Computed values

DFT (r2SCAN) run on rhombohedral Ca3Cu8Pd [#160] finished: heat of formation = -0.1 eV per atom
DFT (r2SCAN) run on tetragonal C4GeLaN8Rb [#82] finished: heat of formation = -0.4 eV per atom
r2SCAN+rVV10 run on monoclinic C3H6NNaO4 [#14] finished: heat of formation = -0.8 eV per atom
DFT (r2SCAN) run on trigonal HfLi6N6Ti2 [#147] finished: heat of formation = -1.3 eV per atom
DFT (r2SCAN) run on tetragonal MoNi2Zn [#123] finished: heat of formation = -0.1 eV per atom
DFT (r2SCAN) run on CaYbGe2N4 [I-4] finished: heat of formation = -0.8 eV per atom
DFT (r2SCAN) run on tetragonal CoMoTi2 [#123] finished: heat of formation = -0.2 eV per atom
DFT (r2SCAN) run on rhombohedral CGaV2 [#166] finished: heat of formation = -0.5 eV per atom